1. hexagonal BaAuO₂ in #194, F_O center, 1/16 substitution: r²SCAN+D3(BJ) energy of substitution -2.51 eV
2. orthorhombic Mg₃CdO₄ in #31, Hg_Cd center, 1/4 substitution: r²SCAN+D3(BJ)-ATM (remark: doubtful: it includes the strain energy of another functional's geometry) energy of substitution 1.87 eV
3. tetragonal MgLa₂Al in #123, Zn_Al center, 1/8 substitution: DFT (PBEsol) energy of substitution 0.10 eV
4. trigonal SiBi₄Te₇ in #164, Pb_Bi center (site 1 of 2), 1/16 substitution: optB86b-vdW (remark: doubtful: it includes the strain energy of another functional's geometry) energy of substitution 0.03 eV
5. tetragonal Al₂BP₂As in #119, Sb_P center, 1/18 substitution: PET-OMAD-S (machine-learned potential) energy of substitution 1.14 eV
6. Yb2CN2O2 in P-3m1, B substituting for C, 1 in 4: HSE06 hybrid DFT energy of substitution 1.04 eV
7. stannite CZGeS in #121, Pb_Ge center, 1/4 substitution: HSE06 hybrid DFT (remark: doubtful: it includes the strain energy of another functional's geometry) energy of substitution 1.24 eV
8. delafossite copper aluminum dioxide in #166, Ga_Cu center, 1/7 substitution: DFT (PBEsol) energy of substitution 0.20 eV
9. Hf3Zr3CN3 in P1, Sn substituting for Zr (next to 2 C and 4 N), 1 in 9: HSE06 hybrid DFT (remark: doubtful: it includes the strain energy of another functional's geometry) energy of substitution 5.92 eV
10. tetragonal La₄PdAg₃ in #123, Zn_Pd center, 1/4 substitution: MACE-MPA-0 (machine-learned potential) energy of substitution 0.90 eV
11. tetragonal VIr, Zn_V center, 1/16 substitution: SG4 (remark: doubtful: it includes the strain energy of another functional's geometry) energy of substitution 0.71 eV
12. B2 IrAl in #221, Zr_Ir center, 1/16 substitution: r2SCAN meta-GGA energy of substitution 3.27 eV
13. tetragonal tungsten hemiboride (W₂B) in #140, Nb_W center, 1/16 substitution: r²SCAN+SOC energy of substitution -0.49 eV
14. orthorhombic Ga₂AlN₂As in #44, Mg_Al center, 1/5 substitution: HSE06 hybrid DFT (remark: doubtful: it includes the strain energy of another functional's geometry) energy of substitution 0.03 eV
15. trigonal Mg₆Pd₂Cu in #164, Fe_Cu center, 1/4 substitution: DFT-LDA (remark: doubtful: it includes the strain energy of another functional's geometry) energy of substitution 1.51 eV
16. TaTe4 in C2/c, Re substituting for Ta, 1 in 6: PET-OMat-S (machine-learned potential) energy of substitution 2.09 eV